Calculated properties

[DD-PBE0 on HSE06 geometries] c-boron nitride, carbon–silicon defect pair (C_{N}–Si_{B}), charge +1, spin 1/2, about C3v symmetry, nucleus: N with 4 B at 1.56 to 1.58 Å, 2.43 Å from the atom with the most spin, mean of 3 alike (remark: probably depends on the cell's size): ¹⁴N Fermi contact hyperfine constant = 4.53 MHz, dipolar hyperfine coupling T of ¹⁴N (A∥ = A_iso + 2T) = 4.43 MHz, ¹⁴N nuclear quadrupole coupling constant = 0.57 MHz, Voronoi atomic spin population ρ = 0.070 electrons
[r2SCAN] initially clean Al(111) surface with Br at a coverage of 10.9 × 10¹⁴ cm⁻², recoil ejection of AlBr2 from the surface, surface-normal impulse toward the vacuum on all of AlBr2, linked to the slab by 2 Al–Br bonds, its Al located 2.06 Å below the uppermost atom, 0.83 nm² cell at 0 K: mean length of its Al–Br bonds with the surface prior to the kick = 2.37 angstrom, group-internal mean Al–Br bond length, pre-kick = 2.25 angstrom, net Bader charge on the group before the kick = 0.77 e, q_Bader of the kicked Al (before the kick) = 2.28 e, mean Bader charge ⟨q_Br⟩ of its bonding partners before the recoil = -0.80 e
[HSE06] monoclinic HfO2 (P21/c), Ta on Hf's site next to Y on Hf's site, charge -1, spin 1/2, about C1 symmetry, nucleus: Hf with 7 O at 2.01 to 2.28 Å, 3.4 Å from the atom with the most spin: Voronoi atomic spin population ρ = 0.010 electrons, atomic d spin population ρd (PAW sphere) = 0.009 electrons
[r2SCAN-D4/SMD//B3LYP-D4] Si–F bond cleavage in Si(OH)3-F by H2O in aqueous solution, 1 extra explicit H2O, pure water, associative mechanism (remark: this method missed its lab check; the change with temperature is unreliable): lg(k/s⁻¹) per bond from Eyring theory in pure H2O at 80 °C = -1.3, lg(k/s⁻¹) per bond from Eyring theory in pure H2O at 160 °C = -0.2